Relaxed structures from a DFT study of MoOCl4 adsorbed on Mo(110) precovered with 6.2 O per nm²

They can include metastable forms and reference structures, such as a clean host or a free molecule. Learned potentials proposed many of the starting structures, and made any amorphous part.

A slab (Cl4Mo65O8), relaxed in rev-vdW-DF2 with the first 32 atoms held:
77
Lattice="10.9074 0 0 -3.6358 10.2836 0 0 0 25" pbc="T T F"
Mo 0 0 6
Mo 2.727 0 6
Mo 5.454 0 6
Mo 8.181 0 6
Mo -0.909 2.571 6
Mo 1.818 2.571 6
Mo 4.545 2.571 6
Mo 7.272 2.571 6
Mo -1.818 5.142 6
Mo 0.909 5.142 6
Mo 3.636 5.142 6
Mo 6.363 5.142 6
Mo -2.727 7.713 6
Mo 0 7.713 6
Mo 2.727 7.713 6
Mo 5.454 7.713 6
Mo 0.909 1.285 8.226
Mo 3.636 1.285 8.226
Mo 6.363 1.285 8.226
Mo 9.089 1.285 8.226
Mo 0 3.856 8.226
Mo 2.727 3.856 8.226
Mo 5.454 3.856 8.226
Mo 8.181 3.856 8.226
Mo -0.909 6.427 8.226
Mo 1.818 6.427 8.226
Mo 4.545 6.427 8.226
Mo 7.272 6.427 8.226
Mo -1.818 8.998 8.226
Mo 0.909 8.998 8.226
Mo 3.636 8.998 8.226
Mo 6.363 8.998 8.226
Mo -1.81 5.141 10.44
Mo 0.925 5.137 10.432
Mo 6.354 5.127 10.414
Mo -2.718 7.707 10.449
Mo 0.008 7.714 10.441
Mo 5.471 7.685 10.438
Mo -0.888 10.279 10.44
Mo -0.881 2.557 10.515
Mo 1.819 2.563 10.463
Mo 4.549 2.573 10.496
Mo 7.298 2.555 10.474
Mo 3.623 5.146 10.451
Mo 2.745 7.702 10.509
Mo -3.603 10.256 10.511
Mo 1.852 10.276 10.486
Mo 4.594 10.254 10.473
Mo 5.453 3.784 12.627
Mo -0.853 6.312 12.617
Mo 7.226 6.367 12.557
Mo 1.139 1.233 12.731
Mo 6.614 1.19 12.73
Mo 9.155 1.247 12.739
Mo 3.708 1.285 12.655
Mo 0.002 3.82 12.668
Mo 8.163 3.841 12.7
Mo 2.689 3.88 12.738
Mo 4.616 6.344 12.702
Mo 1.77 6.439 12.688
Mo 3.795 8.907 12.677
Mo -1.706 8.969 12.677
Mo 0.953 9.031 12.706
Mo 6.5 8.957 12.736
O 5.095 0.387 13.828
O 4.073 2.895 13.839
O 2.37 8.074 13.819
O 1.321 2.906 13.895
O 6.762 2.876 13.862
O 9.51 2.934 13.857
O 3.109 5.51 13.87
O 8.628 5.652 13.991
Cl 10.371 0.31 14.614
Mo 8.175 7.497 14.666
Cl 5.934 6.269 14.867
Cl -0.666 8.813 14.954
Cl 7.669 8.269 16.788
